Simulation summary

phonons alone in r2SCAN, at 300 K gives TiV₂AlC₂ [P6₃/mmc, No. 194] an electron mean free path λ at room temperature (r2SCAN) of 10.9 nm. phonons alone in r2SCAN, at 300 K predicts that HfZr₂O [Pnna, No. 52] has an electron mean free path λ at room temperature (r2SCAN) of 4.7 nm. phonons alone in r2SCAN, at 300 K gives La₆YCd [R32, No. 155] an electron mean free path λ at room temperature (r2SCAN) of 1.0 nm. phonons alone in r2SCAN, at 300 K predicts that Ti₄GeN₂ [Cmcm, No. 63] has an electron mean free path λ at room temperature (r2SCAN) of 4.5 nm. phonons alone in r2SCAN, at 300 K gives Mg₁₀N [C2/m, No. 12] an electron mean free path λ at room temperature (r2SCAN) of 15.5 nm. phonons alone in r2SCAN, at 300 K predicts that Ti₃MoC₃ [Cmcm, No. 63] has an electron mean free path λ at room temperature (r2SCAN) of 6.2 nm. phonons alone in r2SCAN, at 300 K predicts that ScNiAl₂ [Cmcm, No. 63] has an electron mean free path λ at room temperature (r2SCAN) of 10.1 nm. phonons alone in r2SCAN, at 300 K predicts that LuHf₃Be₄Ge₄ [Fmm2, No. 42] has an electron mean free path λ at room temperature (r2SCAN) of 13.1 nm. phonons alone in r2SCAN, at 300 K gives V₂B₃ [Cmcm, No. 63] an electron mean free path λ at room temperature (r2SCAN) of 8.6 nm. phonons alone in r2SCAN, at 300 K gives Li2PtAs [F-43m] an electron mean free path λ at room temperature (r2SCAN) of 2.4 nm. phonons alone in r2SCAN, at 300 K predicts that Y₂Cu₃Al₅ [P4mm, No. 99] has an electron mean free path λ at room temperature (r2SCAN) of 11.0 nm. phonons alone in r2SCAN, at 300 K predicts that ScBe₂C₂ [P3̄m1, No. 164] has an electron mean free path λ at room temperature (r2SCAN) of 9.7 nm. phonons alone in r2SCAN, at 300 K predicts that Sc₂O [C2/c, No. 15] has an electron mean free path λ at room temperature (r2SCAN) of 3.7 nm. phonons alone in r2SCAN, at 300 K gives CaZn₂Al₂Ge₂ [P3̄m1, No. 164] an electron mean free path λ at room temperature (r2SCAN) of 18.9 nm. phonons alone in r2SCAN, at 300 K predicts that CaZn2Al2 [I4/mmm] has an electron mean free path λ at room temperature (r2SCAN) of 14.7 nm. phonons alone in r2SCAN, at 300 K gives Mg₃Zr₉C₂N₁₀ [P3̄m1, No. 164] an electron mean free path λ at room temperature (r2SCAN) of 10.4 nm.